Calculated properties

compound & space group & method & result \\
\hline
Zn$_3$B$_7$O$_{13}$F & R3c & DFT (r2SCAN) & root-mean-square displacement of zinc along the c axis at 298 K 0.078 angstrom; r.m.s. amplitude of thermal vibration of Zn transverse to the c-axis at T = 298 K 0.076 angstrom; root-mean-square displacement of boron along the c axis at 298 K 0.065 angstrom; r.m.s. amplitude of thermal vibration of B transverse to the c-axis at T = 298 K 0.060 angstrom; root-mean-square displacement of oxygen along the c axis at 298 K 0.069 angstrom; r.m.s. amplitude of thermal vibration of O transverse to the c-axis at T = 298 K 0.063 angstrom \\
CsEuSiS4 & P212121 & r2SCAN+rVV10 & rms displacement of Si along the a axis at 298 K 0.103 angstrom; rms vibrational amplitude of Si in the b direction at 298 K 0.104 angstrom; root-mean-square displacement of silicon along the c axis at 298 K 0.111 angstrom; rms displacement of S along the a axis at 298 K 0.119 angstrom; rms vibrational amplitude of S in the b direction at 298 K 0.120 angstrom; root-mean-square displacement of sulfur along the c axis at 298 K 0.121 angstrom \\